## Hf2VPd4As4 (Pm, No. 6)
DFT (r2SCAN) results
average Bader charge of Hf: 1.77 e
average Bader charge of V: 1.15 e
average Bader charge of Pd: -0.45 e
average Bader charge of As: -0.72 e

## AgUBr6 (P-31m)
r²SCAN+rVV10 results
average Bader charge of Ag: 0.51 e
average Bader charge of U: 2.24 e
average Bader charge of Br: -0.46 e

## Ni5Al3 (Pbam)
DFT (r2SCAN) results
average Bader charge of Ni: -1.17 e
average Bader charge of Al: 1.95 e

## Rb2VCl5F (I4mm, No. 107)
r²SCAN+U+rVV10 results
average Bader charge of Rb: 0.88 e
average Bader charge of V: 2.05 e
average Bader charge of Cl: -0.64 e
average Bader charge of F: -0.63 e

## SrIrAl (Pbcm, No. 57)
DFT (r2SCAN) results
average Bader charge of Sr: 1.29 e
average Bader charge of Ir: -2.90 e
average Bader charge of Al: 1.61 e

## Cu3In3SiSe8 (P-4, No. 81)
r²SCAN+rVV10 results
average Bader charge of Cu: 0.41 e
average Bader charge of In: 1.11 e
average Bader charge of Si: 2.13 e
average Bader charge of Se: -0.84 e

## K2Tl2Te2S (C2/m, No. 12)
r²SCAN+rVV10 results
average Bader charge of K: 0.82 e
average Bader charge of Tl: 0.44 e
average Bader charge of Te: -0.77 e
average Bader charge of S: -0.97 e

## Fe2RuSi (F-43m)
DFT (r2SCAN) results
average Bader charge of Fe: 0.29 e
average Bader charge of Ru: -0.84 e
average Bader charge of Si: 0.26 e

## NbNi2Pd3 (Cmmm)
DFT (r2SCAN) results
average Bader charge of Nb: 1.46 e
average Bader charge of Ni: -0.03 e
average Bader charge of Pd: -0.47 e

## Tl2PbZnBr6 (P1, No. 1)
r²SCAN+rVV10 results
average Bader charge of Tl: 0.71 e
average Bader charge of Pb: 1.17 e
average Bader charge of Zn: 1.02 e
average Bader charge of Br: -0.60 e

## Y3VPt12 (P4/mmm)
DFT (r2SCAN) results
average Bader charge of Y: 1.80 e
average Bader charge of V: 1.44 e
average Bader charge of Pt: -0.57 e

## CaPd2Si2 (I4/mmm)
DFT (r2SCAN) results
average Bader charge of Ca: 1.42 e
average Bader charge of Pd: -0.80 e
average Bader charge of Si: 0.09 e

## Fr3Sb5O9 (P31m, No. 157)
r²SCAN+rVV10 results
average Bader charge of Fr: 0.88 e
average Bader charge of Sb: 1.80 e
average Bader charge of O: -1.30 e

## C8H9FN6O (P-1, No. 2)
r²SCAN+rVV10 results
average Bader charge of C: 0.88 e
average Bader charge of H: 0.32 e
average Bader charge of O: -1.29 e
average Bader charge of N: -1.32 e
average Bader charge of F: -0.69 e

## Cs2PbMnCl6 (Fm-3m)
r²SCAN+U+rVV10 results
average Bader charge of Cs: 0.89 e
average Bader charge of Pb: 1.33 e
average Bader charge of Mn: 1.46 e
average Bader charge of Cl: -0.76 e

## Rb2Ac2PaS6 (C2/m)
r²SCAN+rVV10 results
average Bader charge of Rb: 0.82 e
average Bader charge of Ac: 2.06 e
average Bader charge of Pa: 2.25 e
average Bader charge of S: -1.34 e

## Ta4Cr3Mn (P4/mmm, No. 123)
DFT (r2SCAN) results
average Bader charge of Ta: 0.41 e
average Bader charge of Cr: -0.30 e
average Bader charge of Mn: -0.74 e

## C3H13Cl2N3OPt (P-1, No. 2)
r²SCAN+rVV10 results
average Bader charge of N: -1.16 e
average Bader charge of H: 0.24 e
average Bader charge of Pt: 0.65 e
average Bader charge of C: 0.71 e
average Bader charge of O: -1.26 e
average Bader charge of Cl: -0.58 e

## LaRhIrSnP (P4/nmm, No. 129)
DFT (r2SCAN) results
average Bader charge of La: 1.58 e
average Bader charge of Rh: -0.94 e
average Bader charge of Ir: -0.46 e
average Bader charge of Sn: 0.08 e
average Bader charge of P: -0.26 e

## HgZn2Cl6 (C2/c)
r²SCAN+rVV10 results
average Bader charge of Hg: 0.94 e
average Bader charge of Zn: 1.18 e
average Bader charge of Cl: -0.55 e

## ScMg3 (Pm-3m)
DFT (r2SCAN) results
average Bader charge of Sc: 0.88 e
average Bader charge of Mg: -0.29 e

## half-Heusler GdPtBi
r²SCAN+rVV10 results
average Bader charge of Gd: 1.61 e
average Bader charge of Pt: -1.43 e
average Bader charge of Bi: -0.18 e

## SrGaOsO5 (C2/c, No. 15)
DFT (r2SCAN) results
average Bader charge of Sr: 1.66 e
average Bader charge of Ga: 1.93 e
average Bader charge of Os: 2.41 e
average Bader charge of O: -1.20 e

## Sc3NiSn2 (Pnma, No. 62)
DFT (r2SCAN) results
average Bader charge of Sc: 1.43 e
average Bader charge of Ni: -1.05 e
average Bader charge of Sn: -1.62 e